Computed values

With DD-RSH-CAM, we obtain for a K_Mg center in ZnMgO2 (space group Pmc2_1, no. 26) (ordered alloy) a minimum K–O interatomic distance in charge state +1 of 2.38 Å, a K dopant offset from the lattice site at q = +1 of 0.15 Å, a minimum K–O interatomic distance in charge state 0 of 2.38 Å, a K dopant offset from the lattice site at q = 0 of 0.17 Å, a minimum K–O interatomic distance in charge state -1 of 2.40 Å and a K dopant offset from the lattice site at q = -1 of 0.15 Å.